Cu2BeSiTe4 [I-42m, tetragonal] / HSEsol / calculated bandgap: 0.86 eV
NiMnF8 [P2/c, monoclinic] / DFT-HSE06 / calculated bandgap: 3.03 eV
orthorhombic NaTaO3 [Pnma] / DFT-HSE06 / calculated bandgap: 4.23 eV; vs experimental value: band gap 4.0 eV (perovskite, approximate)
barium zinc tantalate [P-3m1, trigonal] / HSEsol / calculated bandgap: 5.01 eV
SrAg2SiS4 [I-42m, tetragonal] / r2SCAN+rVV10 / calculated bandgap: 1.13 eV; vs experimental value: band gap 2.08 eV (tetragonal)
Cd3Sc2Ge3O12 [Ia-3d] / DFT-HSE06 / calculated bandgap: 4.18 eV
As2TeSe2 [Pnma, orthorhombic] / r2SCAN+rVV10 / calculated bandgap: 0.39 eV; vs experimental value: As2TeSe2 (amorphous): optical gap 1.0 eV (298 K, glass; edge at 15% transmission, 0.178 cm thick (absorption about 8 cm-1), optical transmission)
K8Ag8Mg8HfSn7O32 [P1, triclinic] / DFT-HSE06 / calculated bandgap: 2.94 eV
InGaO3 [Pna2_1, orthorhombic] / DFT-HSE06 / calculated bandgap: 3.30 eV; vs experimental value: InGaO3 (β-Ga2O3 type, C2/m): band gap 3.3 eV (approximate)
CdAl2SiP4 [Pc] / DFT-HSE06 / calculated bandgap: 2.15 eV
magnesium aluminate [Cmm2, orthorhombic] / DFT-HSE06 / calculated bandgap: 6.70 eV
SrCaCuSF3 [P4/nmm, tetragonal] / DFT-HSE06 / calculated bandgap: 2.82 eV
K4MgCrMo2O12 [P-3] / DFT-HSE06 / calculated bandgap: 3.78 eV
Ba12Ni2Bi5Te [Pm, monoclinic] / r2SCAN+rVV10 / calculated bandgap: 0.00 eV
ScGeBi [Cmcm, orthorhombic] / DFT-r2SCAN / calculated bandgap: 0.00 eV
Cs12Mg11OsCl36 [P-31m, trigonal] / DFT-HSE06 / calculated bandgap: 3.82 eV
NaCrTiO4 [P21/c] / DFT-HSE06 / calculated bandgap: 3.54 eV
Cs2AgYBr6 [I4/m, tetragonal] / DFT-HSE06 / calculated bandgap: 4.67 eV
Cd3BeTe4 [P-43m, cubic] / DFT-HSE06 / calculated bandgap: 2.09 eV
Ba5HgTa24O66 [P321, trigonal] / DFT-HSE06 / calculated bandgap: 4.41 eV
InAs3O9 [Pna21] / DFT-r2SCAN / calculated bandgap: 3.51 eV
magnesium hafnate [R-3, rhombohedral] / DFT-r2SCAN / calculated bandgap: 5.59 eV
GaAlSe3 [Cmc2_1, orthorhombic] / QSGW / calculated bandgap: 3.46 eV
Pb3HfO8 [P2/c, monoclinic] / DFT-HSE06 / calculated bandgap: 1.79 eV